First-principles data

- B27 titanium monosilicide, (100) facet, 9.7 Å slab: DFT-PBE density of electronic states g(E) within roughly 0.2 eV on either side of the Fermi level 0.544 states/eV per atom
- KRb2Bi (F-43m): PBE+D3 (remark: doubtful: the gap is so narrow that the bands may be inverted) CBM effective mass 0.04 m_e